DFT results

1. lithium pertechnetate [Fd-3m, #227]: r2SCAN electronic permittivity 2.88, lowest optical vibration 95 cm⁻¹, highest vibration at Γ, with the longitudinal shift 993 cm⁻¹, frequency of Li in step with its own copies 317 cm⁻¹
2. RbBiTi2O6 [Pm, #6]: LDA electronic permittivity 6.42, lowest optical vibration at Γ -70 cm⁻¹, highest vibration at Γ, with the longitudinal shift 854 cm⁻¹
3. calcium azide [C2/m, #12]: r2SCAN electronic permittivity 2.68, lowest optical vibration at Γ 118 cm⁻¹, highest vibration at Γ, with the longitudinal shift 2291 cm⁻¹
4. LiCAF [P-31c, #163]: r2SCAN electronic permittivity 2.00
5. IrSiP [Pmn2_1, #31]: r2SCAN electronic permittivity 17.27, lowest optical vibration at Γ 134 cm⁻¹, highest vibration at Γ, with the longitudinal shift 510 cm⁻¹
6. Li2Sn2Te3 [R-3m, #166]: r2SCAN electronic permittivity 15.27, lowest optical vibration at Γ 16 cm⁻¹, highest vibration at Γ, with the longitudinal shift 322 cm⁻¹
7. Li2NbOCl4 [C2/m]: r2SCAN electronic permittivity 4.01
8. RbCdScSe3 [Cmcm, #63]: r2SCAN electronic permittivity 5.77
9. Ho2ScTaO7 [Imma]: r2SCAN electronic permittivity 4.43, lowest optical vibration at Γ -36 cm⁻¹, highest vibration at Γ, with the longitudinal shift 909 cm⁻¹
10. NaTlMg2F6 [R3, #146]: r2SCAN electronic permittivity 2.49, lowest optical vibration 65 cm⁻¹, highest vibration at Γ, with the longitudinal shift 530 cm⁻¹, frequency of Na in step with its own copies 123 cm⁻¹
11. CsLi2(OH)3 [P2_1/m, #11]: r2SCAN electronic permittivity 2.55, lowest optical vibration 55 cm⁻¹, highest vibration at Γ, with the longitudinal shift 3822 cm⁻¹, frequency of Li in step with its own copies 445 cm⁻¹
12. RbSnF3 [R3c, #161]: r2SCAN electronic permittivity 2.47, lowest optical vibration at Γ 63 cm⁻¹, highest vibration at Γ, with the longitudinal shift 481 cm⁻¹, mean frequency of the polar vibrations 131 cm⁻¹